Crystal	Symmetry	System	Method	Result
NiMn2O4	P4122	(210) surface	r2SCAN+U	E_surf 1.35 J/m²
BiMg2Se3F	Pc	-	r2SCAN+rVV10	total magnetic moment per atom 0.00 μB/atom
monoclinic MoCs8As14S4	C2, no. 5	(1 1 2) surface	r2SCAN+rVV10	E_surf 0.22 J/m²
rhombohedral TcMo2Ba4O12	R-3m, no. 166	-	r2SCAN+U	volume 13.9 Å³ per atom
monoclinic RuTiO4	P2_1/c, no. 14	-	DFT-r2SCAN	volume 10.4 Å³ per atom
hexagonal BeMgTe2	P6_3mc, no. 186	-	r2SCAN+rVV10	density 4.74 g/cc; formation energy ΔEcp relative to the most competing phases 140 meV per atom; cohesive energy (E_coh) 3.28 eV atom⁻¹
tetragonal GaCoYTe5	P4/nmm, no. 129	-	r2SCAN+rVV10	density 6.97 g/cc; formation energy ΔEcp relative to the most competing phases 277 meV per atom; cohesive energy (E_coh) 3.55 eV atom⁻¹; Fermi-level density of states 0.28 per eV per atom
L12 SnPd3	Pm-3m, no. 221	-	DFT-r2SCAN	total magnetic moment per atom 0.00 μB/atom